{"compound": "amorphous AlF3", "system": "reaction Al* + 3 F* + 2 HI(g) → Al vacancy + AlFI2(g) + 2 HF(g) at a top Al atom (originally bonded to 5 F), 1.39 nm² cell", "method": "ωB97M-V//r2SCAN+rVV10", "remark": "r2SCAN+rVV10 missed its lab check on which materials etch; one site of one small amorphous model", "total reaction energy per atom removed [eV]": 4.85}